DFT results

r2SCAN+rVV10 run on an NbOI2-type monolayer of NbOBr2, at -1% biaxial strain, relaxed from a polar start (remark: not checked against measurements) finished: lattice constant along the metal–oxygen chains = 3.830 Å, lattice parameter along the halide-bridged direction = 6.929 Å, thickness from atomic positions (z_max − z_min) = 4.22 Å, metal pairing distortion, long minus short metal–metal distance across the halide bridges = 0.972 Å, in-plane 2D polarization = 83 pC/m, effective charge per metal atom averaged over the polar displacement = 10.2 e
DFT-LDA run on an NbOI2-type monolayer of TaOCl2, relaxed from a polar start (remark: not checked against measurements; it has no polar well) finished: lattice constant along the metal–oxygen chains = 3.819 Å, lattice parameter along the halide-bridged direction = 6.543 Å, thickness from atomic positions (z_max − z_min) = 3.87 Å, metal pairing distortion, long minus short metal–metal distance across the halide bridges = 0.777 Å
DFT (PBEsol) run on an NbOI2-type monolayer of TiOF2, relaxed from a polar start (remark: not checked against measurements; the polar form is unstable; another form is lower than the polar one) finished: lattice constant along the metal–oxygen chains = 3.744 Å, lattice parameter along the halide-bridged direction = 6.084 Å, thickness from atomic positions (z_max − z_min) = 2.48 Å, metal pairing distortion, long minus short metal–metal distance across the halide bridges = 0.000 Å, in-plane 2D polarization = 244 pC/m, effective charge per metal atom averaged over the polar displacement = 9.3 e
DFT-LDA run on ordered monolayer of NbOI₂-type TaOClBr with alternating Cl and Br bridges whose metals pair up across Cl, structure relaxed starting from a polar configuration (remark: not checked against measurements; it has no polar well) finished: lattice constant along the metal–oxygen chains = 3.821 Å, lattice parameter along the halide-bridged direction = 6.733 Å, thickness from atomic positions (z_max − z_min) = 3.87 Å, metal pairing distortion, long minus short metal–metal distance across the halide bridges = 0.966 Å